First-principles data

HSE06 on r2SCAN geometries gives substitutional Ni on the Si site at the 30° Shockley partial dislocation in cubic elemental silicon (Fd-3m) (Burgers vector 1/6⟨112⟩, line along ⟨110⟩, glide plane (111), core structure: glide set, with its core atoms paired along the line, one defect per 15.4 Å of line) (remark: not checked against measurements) an equilibrium charge state q at the dislocation core for EF = E_VBM + Eg/2 of 0.00 e, a ground-state charge of the defect in bulk material away from the dislocation, EF at the middle of the band gap of -1 e, a charge transition level ε(0/-1) at the dislocation core, relative to the bulk VBM of 0.60 eV, a charge transition level ε(-1/-2) at the dislocation core, relative to the bulk VBM of 0.95 eV, an ε(+1/0) − E_VBM in the bulk of 0.12 eV and an ε(0/-1) − E_VBM in the bulk of 0.57 eV.